Computed values

formula & system & functional & remark & result \\
\hline
Si–O bond cleavage in SiF3-OSi(OH)3 (a cluster model of SiO2) by H2F3⁻ in aqueous solution & 3 further explicit waters, etchant at 1 mol/L, associative path & ωB97M-V/C-PCM//B3LYP-D4 & this method missed its lab check; the change with temperature is unreliable & log10(k_Eyring/s⁻¹) per bond at 80 °C with 1 mol/L etchant 8.1 \\
aqueous Si-H bond oxidation with AcOOH as the oxidant in the Si(GeH3)(SiH3)2-H cluster used to model SiGe & 3 further explicit waters, etchant at 1 mol/L, one-step oxidation & LC-ωPBE-D3(BJ)/SMD//B3LYP-D4 & this method missed its lab check; the change with temperature is unreliable; B3LYP-D4 and ωB97M-V disagree, so the saddle may be misplaced & log10(k_Eyring/s⁻¹) per bond at 80 °C with 1 mol/L etchant -12.7 \\
cleavage of the Ge–O bond by H3PO4 in water for the Ge(OH)3-OGe(OH)3 cluster model of GeO2 & 3 further explicit waters, etchant at 1 mol/L, associative path & ωB97M-V/C-PCM//B3LYP-D4 & this method missed its lab check; the change with temperature is unreliable & log10(k_Eyring/s⁻¹) per bond at 80 °C with 1 mol/L etchant 4.8; log10(k_Eyring/s⁻¹) per bond at 160 °C with 1 mol/L etchant 3.9 \\
wet-chemical oxidation of the Ge-Ge bond in a GeF3-GeH3 cluster representing germanium by aqueous HO2⁻ & 3 further explicit waters, etchant at 1 mol/L, multistep oxidation & r2SCAN-D4/SMD//B3LYP-D4 & this method missed its lab check; the change with temperature is unreliable; ωB97M-V's barriers for Ge and SiGe are far above those from measured etch rates & log10(k_Eyring/s⁻¹) per bond at 80 °C with 1 mol/L etchant 0.9 \\
germanium-silicon bond oxidation by an aqueous etchant of H2O2 plus NH3 in the Ge(SiH3)(OH)2-SiH3 cluster used to model SiGe & 3 further explicit waters, etchant at 1 mol/L, its parts already together, multistep oxidation & ωB97M-V/C-PCM//B3LYP-D4 & this method missed its lab check; the change with temperature is unreliable; ωB97M-V's barriers for Ge and SiGe are far above those from measured etch rates & decadic logarithm of the Eyring–Polanyi rate per bond in s⁻¹ at 80 °C with the pre-formed etchant complex at 1 mol dm⁻³ 1.4 \\
cleavage of the Si–N bond by H3PO4 in water for the Si(OH)3-NHBH2 cluster model of SiBN & 3 further explicit waters, etchant at 1 mol/L, direct path with no adduct & ωB97M-V/C-PCM//B3LYP-D4 & this method missed its lab check; the change with temperature is unreliable; ωB97M-V's Si-N barriers are far below those from measured etch rates & log10(k_Eyring/s⁻¹) per bond at 80 °C with 1 mol/L etchant -3.7; log10(k_Eyring/s⁻¹) per bond at 160 °C with 1 mol/L etchant -2.5 \\
B–O bond scission by F⁻(aq) in the B(OH)F–OSi(OH)3 cluster model of borosilicate glass & 3 further explicit waters, etchant at 1 mol/L, associative path & ωB97M-V/C-PCM//B3LYP-D4 & this method missed its lab check; the change with temperature is unreliable; rough, as its top isn't a saddle & log10(k_Eyring/s⁻¹) per bond at 80 °C with 1 mol/L etchant -2.5 \\
cleavage of the In–P bond by HBr in water for the InCl2(H2O)-PH2 cluster model of InP & 3 further explicit waters, etchant at 1 mol/L, its parts already together, a path on which the metal first binds the new group & ωB97M-V/C-PCM//B3LYP-D4 & this method missed its lab check; the change with temperature is unreliable; the metal has fewer neighbors than in many solids, so may react far more easily than its film; the metal may hold too few waters; ωB97M-V's barriers on metals are below measured ones & decadic logarithm of the Eyring–Polanyi rate per bond in s⁻¹ at 80 °C with the pre-formed etchant complex at 1 mol dm⁻³ 6.4 \\
Si-N cleavage reaction in silicon nitride wet etching by aqueous HF2⁻ (model cluster Si(OH)3-NHSi(OH)3) & 3 further explicit waters, etchant at 1 mol/L, associative path & ωB97M-V/C-PCM//B3LYP-D4 & this method missed its lab check; the change with temperature is unreliable; ωB97M-V's Si-N barriers are far below those from measured etch rates & log10(k_Eyring/s⁻¹) per bond at 80 °C with 1 mol/L etchant 4.0 \\
water-induced Si–Si backbond rupture in an aqueous medium at a Si(100) site modeled as SiH2-Si on an edge of a Si10 cage with H termination & 3 further explicit waters, in pure water, direct path with no adduct & r2SCAN-D4/SMD//B3LYP-D4 & this method missed its lab check; the change with temperature is unreliable; rough, as its top isn't a saddle & log10 of the Eyring rate constant per bond (s⁻¹) in pure water at 80 °C -6.3; log10 of the Eyring rate constant per bond (s⁻¹) in pure water at 160 °C -4.3 \\
aqueous etch step in which acetic acid breaks the Ga-N bond of the GaN model cluster Ga(OH)2(H2O)-NHGa(OH)2(H2O) & 3 further explicit waters, etchant at 1 mol/L, a path on which the metal first binds the new group & r2SCAN-D4/SMD//B3LYP-D4 & this method missed its lab check; the change with temperature is unreliable; the metal has fewer neighbors than in many solids, so may react far more easily than its film; the metal may hold too few waters; ωB97M-V's barriers on metals are below measured ones; forms with a further bridge, which can be much lower, were left out & log10(k_Eyring/s⁻¹) per bond at 80 °C with 1 mol/L etchant 6.3 \\
rupture of the Si–N bond of Si(OH)3-N(SiH3)2 (a model cluster for silicon nitride) by a water molecule with the aid of ethane-1,2-diamine in aqueous solution & 3 further explicit waters, etchant at 1 mol/L, associative path & r2SCAN-D4/SMD//B3LYP-D4 & this method missed its lab check; the change with temperature is unreliable; ωB97M-V's Si-N barriers are far below those from measured etch rates & log10(k_Eyring/s⁻¹) per bond at 80 °C with 1 mol/L etchant 3.4 \\
aqueous oxidation of the Si-Si bond of SiH(GeH3)(SiH3)-SiH3 (a cluster model of SiGe) by HO2⁻ & 3 further explicit waters, etchant at 1 mol/L, multistep oxidation & r2SCAN-D4/SMD//B3LYP-D4 & this method missed its lab check; the change with temperature is unreliable & log10(k_Eyring/s⁻¹) per bond at 80 °C with 1 mol/L etchant 6.3 \\
Si–O bond cleavage in Si(OH)3-OSi(OH)3 (a cluster model of SiO2) by HF2⁻ in aqueous solution & 2 further explicit waters, etchant at 1 mol/L, associative path & PBE0-D3(BJ)/SMD//B3LYP-D4 & this method missed its lab check; the change with temperature is unreliable & log10(k_Eyring/s⁻¹) per bond at 80 °C with 1 mol/L etchant 5.3 \\
Si nitride Si-N scission by H3PO4 (Si(NHSiH3)(NH2)2-NHSiH3 cluster, aqueous phase) & 3 further explicit waters, etchant at 1 mol/L, associative path & r2SCAN-D4/SMD//B3LYP-D4 & this method missed its lab check; the change with temperature is unreliable; probably overstates the barrier, as another protonated group would leave first; ωB97M-V's Si-N barriers are far below those from measured etch rates & log10(k_Eyring/s⁻¹) per bond at 80 °C with 1 mol/L etchant 6.3; log10(k_Eyring/s⁻¹) per bond at 160 °C with 1 mol/L etchant 7.3 \\
hydrolytic cleavage of the Si-Si bond of SiF3-Si(SiH3)3 in liquid water (cluster model for Si) & 3 further explicit waters, in pure water, associative path & ωB97M-V/C-PCM//B3LYP-D4 & this method missed its lab check; the change with temperature is unreliable & log10 of the Eyring rate constant per bond (s⁻¹) in pure water at 80 °C -2.0; log10 of the Eyring rate constant per bond (s⁻¹) in pure water at 160 °C -0.9 \\
cleavage of the Ge–Si bond by H3PO4 in water for the Ge(SiH3)(OH)2-SiH3 cluster model of SiGe & 3 further explicit waters, etchant at 1 mol/L, direct path with no adduct & PBE0-D3(BJ)/SMD//B3LYP-D4 & this method missed its lab check; the change with temperature is unreliable; ωB97M-V's barriers for Ge and SiGe are far above those from measured etch rates & log10(k_Eyring/s⁻¹) per bond at 80 °C with 1 mol/L etchant -11.1; log10(k_Eyring/s⁻¹) per bond at 160 °C with 1 mol/L etchant -8.8 \\
Si-O scission by HF with H3PO4 (aqueous, SiO2 modeled as the cluster SiF3-OSi(OH)3) & 3 further explicit waters, etchant at 1 mol/L, its parts already together, associative path & PBE0-D3(BJ)/SMD//B3LYP-D4 & this method missed its lab check; the change with temperature is unreliable & decadic logarithm of the Eyring–Polanyi rate per bond in s⁻¹ at 80 °C with the pre-formed etchant complex at 1 mol dm⁻³ 5.1; decadic logarithm of the Eyring–Polanyi rate per bond in s⁻¹ at 160 °C with the pre-formed etchant complex at 1 mol dm⁻³ 4.3 \\
the aqueous cleavage of the Si-H bond of Si-H at a corner of a ten-atom cage cut from silicon and capped with H, as on a (111) face (a cluster model of silicon) by HF2⁻ & 3 further explicit waters, etchant at 1 mol/L, associative path & LC-ωPBE-D3(BJ)/SMD//B3LYP-D4 & this method missed its lab check; the change with temperature is unreliable & log10(k_Eyring/s⁻¹) per bond at 80 °C with 1 mol/L etchant -8.6 \\
aqueous Sn-O scission with F⁻ as the etching species (Sn(OH)2F-OSn(OH)3 cluster for SnO2) & 3 further explicit waters, etchant at 1 mol/L, a path on which the metal first binds the new group & PBE0-D3(BJ)/SMD//B3LYP-D4 & this method missed its lab check; the change with temperature is unreliable; the metal has fewer neighbors than in many solids, so may react far more easily than its film; the metal may hold too few waters; ωB97M-V's barriers on metals are below measured ones; forms with a further bridge, which can be much lower, were left out & log10(k_Eyring/s⁻¹) per bond at 80 °C with 1 mol/L etchant 5.4 \\
the aqueous cleavage of the Si-N bond of Si(OH)3-NH2 (a cluster model of silicon nitride) by water (helped by H2PO4⁻) & 3 further explicit waters, etchant at 1 mol/L, associative path & PBE0-D3(BJ)/SMD//B3LYP-D4 & this method missed its lab check; the change with temperature is unreliable; ωB97M-V's Si-N barriers are far below those from measured etch rates & log10(k_Eyring/s⁻¹) per bond at 80 °C with 1 mol/L etchant 8.8; log10(k_Eyring/s⁻¹) per bond at 160 °C with 1 mol/L etchant 7.7 \\
cleavage of the Sn–O bond by HF in water for the Sn(OH)3-OSn(OH)3 cluster model of SnO2 & no further explicit waters, etchant at 1 mol/L, a path on which the metal first binds the new group & LC-ωPBE-D3(BJ)/SMD//B3LYP-D4 & this method missed its lab check; the change with temperature is unreliable; the metal has fewer neighbors than in many solids, so may react far more easily than its film; the metal may hold too few waters; ωB97M-V's barriers on metals are below measured ones; forms with a further bridge, which can be much lower, were left out & log10(k_Eyring/s⁻¹) per bond at 80 °C with 1 mol/L etchant 3.3 \\
Ge–Ge bond-breaking reaction between water and Ge(SiH3)2(OH)-GeH3 (a cluster representing SiGe) under aqueous conditions & 3 further explicit waters, in pure water, associative path & LC-ωPBE-D3(BJ)/SMD//B3LYP-D4 & this method missed its lab check; the change with temperature is unreliable; ωB97M-V's barriers for Ge and SiGe are far above those from measured etch rates & log10 of the Eyring rate constant per bond (s⁻¹) in pure water at 80 °C -12.0; log10 of the Eyring rate constant per bond (s⁻¹) in pure water at 160 °C -9.0 \\
Si–N bond cleavage by H3PO4 at Si(OH)2-NH in the Si(OH)2NH(SiH2NH)3 ring (silicon nitride cluster model) in aqueous solution & 3 further explicit waters, etchant at 1 mol/L, associative path & LC-ωPBE-D3(BJ)/SMD//B3LYP-D4 & this method missed its lab check; the change with temperature is unreliable; ωB97M-V's Si-N barriers are far below those from measured etch rates & log10(k_Eyring/s⁻¹) per bond at 80 °C with 1 mol/L etchant 5.9; log10(k_Eyring/s⁻¹) per bond at 160 °C with 1 mol/L etchant 5.1 \\
HF-induced scission of the B–O bond of the anionic complex [BF2(OH)-OH]⁻ in the aqueous phase & 3 further explicit waters, etchant at 1 mol/L, dissociative path & PBE0-D3(BJ)/SMD//B3LYP-D4 & this method missed its lab check; the change with temperature is unreliable; rough, as its top isn't a saddle & log10(k_Eyring/s⁻¹) per bond at 80 °C with 1 mol/L etchant 2.7 \\
breaking of the silicon-silicon bond in Si(OH)F2-SiH3 (a molecular model of silicon) by HF under aqueous conditions & 3 further explicit waters, etchant at 1 mol/L, associative path & DLPNO-CCSD(T)/CBS//B3LYP-D4 plus ωB97M-V/SMD solvation & this method missed its lab check; the change with temperature is unreliable & log10(k_Eyring/s⁻¹) per bond at 80 °C with 1 mol/L etchant -4.3 \\
Si–O bond cleavage by aqueous HF2⁻ in the low-k organosilicate cluster model Si(CH3)(OH)2-OH & 3 further explicit waters, etchant at 1 mol/L, associative path & PBE0-D3(BJ)/SMD//B3LYP-D4 & this method missed its lab check; the change with temperature is unreliable & log10(k_Eyring/s⁻¹) per bond at 80 °C with 1 mol/L etchant 1.2 \\
Si–H bond oxidation in SiF3-H by aqueous peracetic acid (PAA) & 3 further explicit waters, etchant at 1 mol/L, multistep oxidation & ωB97M-V/C-PCM//B3LYP-D4 & this method missed its lab check; the change with temperature is unreliable; B3LYP-D4 and ωB97M-V disagree, so the saddle may be misplaced; probably too high, as this functional overestimates saddles with a long O-O bond & log10(k_Eyring/s⁻¹) per bond at 80 °C with 1 mol/L etchant -1.3 \\
the aqueous cleavage of the Si-Cl bond of SiCl2(OH)-Cl by F⁻ & 3 further explicit waters, etchant at 1 mol/L, associative path & PBE0-D3(BJ)/SMD//B3LYP-D4 & this method missed its lab check; the change with temperature is unreliable & log10(k_Eyring/s⁻¹) per bond at 80 °C with 1 mol/L etchant 5.4 \\
cleavage of the Si–O bond in the Sn silicate model cluster Si(OH)3-OSn(OH)3 by aqueous OH⁻ & 3 further explicit waters, etchant at 1 mol/L, associative path & r2SCAN-D4/SMD//B3LYP-D4 & this method missed its lab check; the change with temperature is unreliable; the metal has fewer neighbors than in many solids, so may react far more easily than its film; the metal may hold too few waters; forms with a further bridge, which can be much lower, were left out & log10(k_Eyring/s⁻¹) per bond at 80 °C with 1 mol/L etchant -0.2 \\
acid hydrolysis of the Si-O bond in SiF3-OB(OH)2 (a borosilicate glass cluster model) with H3O⁺ in aqueous solution & 3 further explicit waters, etchant at 1 mol/L, associative path & LC-ωPBE-D3(BJ)/SMD//B3LYP-D4 & this method missed its lab check; the change with temperature is unreliable; a lower path may exist; probably too high, as the hydronium must stay beside the bond & log10(k_Eyring/s⁻¹) per bond at 80 °C with 1 mol/L etchant 1.1; log10(k_Eyring/s⁻¹) per bond at 160 °C with 1 mol/L etchant 1.4 \\
Si(OH)3–OSi(OH)3 + H2O (aqueous Si–O cleavage assisted by H3PO4, SiO2 cluster model) & 3 further explicit waters, etchant at 1 mol/L, associative path & LC-ωPBE-D3(BJ)/SMD//B3LYP-D4 & this method missed its lab check; the change with temperature is unreliable; a lower path may exist & log10(k_Eyring/s⁻¹) per bond at 80 °C with 1 mol/L etchant -2.4; log10(k_Eyring/s⁻¹) per bond at 160 °C with 1 mol/L etchant -1.8 \\